First-principles data

* inverse spinel Mg2TiO4 (space group Imma): DFT (r2SCAN) modulus of rigidity 79 GPa, Young's modulus (Y) 204 GPa
* HfTa3C4 (space group Pm-3m): DFT (r2SCAN) modulus of rigidity 229 GPa, Young's modulus (Y) 553 GPa
* GaInCu$_{2}$Te$_{2}$Se$_{2}$ (space group C2, No. 5): r2SCAN+rVV10 modulus of rigidity 25 GPa, Young's modulus (Y) 66 GPa
* samarium hafnium palladium antimonide (Sm$_{8}$HfPd$_{7}$Sb$_{16}$) (space group I-4m2, No. 119): DFT (r2SCAN) modulus of rigidity 32 GPa, Young's modulus (Y) 83 GPa
* Cr$_{7}$Ho$_{8}$TeO$_{32}$ (space group I222, No. 23): r2SCAN+U modulus of rigidity 52 GPa, Young's modulus (Y) 139 GPa
* calcium titanium nitride (CaTi$_{3}$N$_{4}$) (space group Pm-3m, No. 221): r2SCAN+rVV10 modulus of rigidity 185 GPa, Young's modulus (Y) 443 GPa
* Zr$_{3}$SiO (space group Cmcm, No. 63): DFT (PBEsol) modulus of rigidity 88 GPa, Young's modulus (Y) 225 GPa
* zinc tungsten oxide (Zn$_{2}$WO$_{4}$) (space group C2/c, No. 15): r2SCAN+U+rVV10 modulus of rigidity 47 GPa, Young's modulus (Y) 121 GPa
* Ag$_{2}$SiSeS$_{2}$ (space group Imm2, No. 44): r2SCAN+rVV10 modulus of rigidity 11 GPa, Young's modulus (Y) 31 GPa
* vanadium manganese nickel phosphide (VMn$_{2}$NiP$_{2}$) (space group Pmc2$_{1}$, No. 26): DFT (r2SCAN) modulus of rigidity 90 GPa, Young's modulus (Y) 215 GPa
* lithium actinium germanide (LiAc$_{2}$Ge$_{3}$) (space group Fmmm, No. 69): r2SCAN+rVV10 modulus of rigidity 46 GPa, Young's modulus (Y) 111 GPa
* Rh-Cu-In compound Rh$_{6}$CuIn$_{5}$ (space group Cmmm, No. 65): DFT (r2SCAN) modulus of rigidity 75 GPa, Young's modulus (Y) 196 GPa